Computed values

| crystal | space group | system | method | remark | calculated bandgap energy [eV] | experiment |
|---|---|---|---|---|---|---|
| HfN3NbZr | P-3m1 | -3% biaxial strain in the (0001) plane | PBE | - | 0.00 | - |
| NbO8Ti2V | Immm | -2.4% biaxial strain in the (010) plane | PBE | - | 0.00 | - |
| AsIn3P2 | P3m1 | - | HSE03 | - | 0.58 | - |
| matlockite-type BaClF | P4/nmm | +1% uniaxial strain along [110], other dimensions held | r2SCAN | - | 6.01 | - |
| CrMoO6 | P4/n | - | HSE06 | doubtful | 0.67 | - |
| TaW2 | Fmmm | - | PBE | - | 0.00 | - |
| 2H-I2Pb | P-3m1 | - | PBE0 | - | 3.50 | band gap 2.52 eV (bulk crystal) |
| HfSi8Ti7 | Fmmm | +2% biaxial strain in the (100) plane | r2SCAN | - | 0.00 | - |
| Bi4Sb2Te5Se | P3m1 | - | PBEsol+D3(BJ) | doubtful: the gap is so narrow that the bands may be crossed or inverted | 0.02 | - |
| InGaSb2 | P3m1 | -3% biaxial strain in the (10-10) plane, other dimensions held | HSE06 | doubtful: the step to a band edge, which was taken from another method's bands, may not hold here | 0.00 | unstrained Ga0.5In0.5Sb (alloy, F-43m): band gap 0.43 eV |
| GaAlNAs | Pmm2 | +2.25% biaxial strain in the (001) plane | LDA | - | 0.00 | - |
| AlN | Fm-3m | - | HSE06@PBE | - | 5.81 | AlN (P63mc): band gap 6.1 eV (direct) |
| MoNTi | I41md | - | SCAN | - | 0.00 | - |
| InN3ScY | P3m1 | +1.2% shear strain between [11-20] and [0001] | AM05 | - | 1.10 | - |
| CuNi2Sn | F-43m | at 8 GPa | LDA | - | 0.00 | - |
| In3Al2GaP3As3 | Cm | -2% uniaxial strain along [001] | HSE06@PBE | - | 1.78 | - |